First-principles data

DFT-r2SCAN gives Er on In's site in ZnInGaO4 (R3m) (ordered model, neutral) a minimum principal value of the onsite force-constant tensor Φii of the erbium atom of 8.7 eV/Å², an Er self-force constant in the principal direction of intermediate stiffness of 17.9 eV/Å² and an on-site IFC of Er (stiffest axis) of 17.9 eV/Å². DFT-PBEsol predicts that Er on C's site in 3C-SiC (F-43m) (charge +3, Er relaxed off the site, like an interstitial beside a vacancy) (remark: from a small supercell, whose images affect the defect strongly) has a minimum principal value of the onsite force-constant tensor Φii of the erbium atom of 6.8 eV/Å², an Er self-force constant in the principal direction of intermediate stiffness of 17.1 eV/Å² and an on-site IFC of Er (stiffest axis) of 29.7 eV/Å².